Simulation summary

G₀W₀@r2SCAN + r2SCAN relaxation energies gives Ga on the Y site in trigonal FOY (remark: the host's gap may be too narrow; the carriers probably lie mostly on the host's atoms; not converged with the cell's size; not checked against measurements) a trap level E_t − E_v (2-/0) of 5.56 eV.
r2SCAN + Boltzmann transport with a constant mean free path gives Ni2In3 (P-3m1) (r2SCAN structure) (remark: this method missed its lab check) a 295 K ordinary Hall coeff. (low field, B along a, − for electrons, + for holes) of 1.73 ×10⁻¹⁰ m³/C, a low-field ordinary Hall coefficient R_H at 295 K for B ∥ c of 3.21 ×10⁻¹⁰ m³/C and an ordinary ⟨R_H⟩ (295 K, B → 0, orientation average) of 2.22 ×10⁻¹⁰ m³/C.
CCSD(T)//ωB97X-D3(BJ) gives the gas-phase dissociative electron attachment e⁻ + Si(NMe2)2 → Si(NMe2) + NMe2⁻ (remark: not checked against measurements) a thermochemical onset at 0 K of 3.07 eV.
LAK on r2SCAN geometries gives an O atom (bonded to 4 Zn; 3.51 Å from the defect) at an O vacancy holding one H (charge +1; as H on metal; the missing O was bonded to 4 Zn; nearest metals Zn at 1.7 Å, Zn at 2.1 Å, Zn at 2.8 Å, Zn at 3.2 Å and Zn at 3.6 Å) in a-GaZnO (Ga:Zn = 1:5) (remark: such values missed their lab check; a learned potential made the glass; includes a lasting rearrangement of the glass) an oxygen-17 quadrupolar coupling C_Q of -2.71 MHz.
ωB97M-V/SMD//B3LYP-D4 with no outer waters gives the aqueous conversion of [Cu(C3H6NO2)(H2O)4]⁺ (octahedral, doublet, ligand bound by 1 amine N and 1 carboxyl O) to [Cu(C3H6NO2)(H2O)3]⁺ (square pyramidal, doublet, ligand bound by 1 amine N and 1 carboxyl O) (balanced by liquid water; ligand, in any protonation state: β-alaninate) (remark: not checked against measurements) a standard Gibbs free energy change at 25 °C of -0.3 kJ/mol.
PBEsol on r2SCAN geometries gives the W vacancy at the (112) coherent twin boundary in W (Im-3m) (remark: not checked against measurements; the reference site may not be converged) a ΔE_seg (site adjacent to the fault plane, nearest position, negative = segregation favored) of 0.308 eV and a ΔE_seg (most favorable site near the fault, negative = segregation favored) of -0.436 eV.
r2SCAN+rVV10 predicts that SiH4 adsorbed on hydroxylated α-Al2O3(0001), with 5.1 terminal OH and 5.1 bridging OH per nm² (molecular adsorbate, areal density 0.73 nm⁻²) (remark: not checked against measurements) has an adsorbate binding energy E_b (more negative = stronger binding) of -0.29 eV.
hybrid DFT (HSE06) gives HgY (Pm-3m) (after r2SCAN structural relaxation) an areal ballistic conductance for transport normal to the (001) plane of 0.528 ×10¹⁵ S/m², an areal ballistic conductance for transport normal to the (110) plane of 0.612 ×10¹⁵ S/m² and an areal ballistic conductance for transport normal to the (111) plane of 0.642 ×10¹⁵ S/m².